{"formula": "antipolar o-Hf₀.₅Zr₀.₅O₂ (Pbca) with Ge substituted at 6.25% of the cation sites", "case": "clamped to the polar phase's (001) plane at -3% biaxial strain, in its own lowest orientation, one quasi-random Hf15Zr15Ge2O64 cell", "xc": "r²SCAN+rVV10", "effective coordination number of O": 3.3, "mean bond length of oxygen atoms [Å]": 2.115}